{"formula": "Ru(CO)2(acac) adsorbed on the (10-15) facet of Ru", "case": "acac: acetylacetonate", "xc": "r2SCAN+rVV10//rev-vdW-DF2", "remark": "the same calculation in rev-vdW-DF2 missed its lab check; some starts fell apart, so it may be short-lived", "E_f (vs. Ru(s), CH4(g), H2O(g), H2(g)) [eV]": 5.92}
{"formula": "CH2C(O)CHCCH on Mo(110)", "xc": "optB88-vdW//rev-vdW-DF2", "remark": "the same calculation in rev-vdW-DF2 missed its lab check", "formation energy taking CH4(g), H2O(g) and H2(g) as reference states [eV]": 2.92}